Calculated properties

Q: What does GGA-PBEsol give for Zn diffusion along the coincident-site Cu(111)/Al2O3(0001) heterointerface (Al-terminated α-Al2O3) (commensurate 13:4 interface supercell, rotated 13.9°, Al2O3 strained -4.2%/-4.2%) (remark: the same calculation in r2SCAN missed its lab check; an idealized interface; metastable, as the host can rebuild around the defect; the cell's two interfaces act on each other across the thin layer)?
A: The E(Zn_Cu + V_Cu pair) − E(most stable Zn state there) is 0.12 eV and the energy of interstitial or interstitialcy Zn above the most favourable Zn configuration there is 0.67 eV.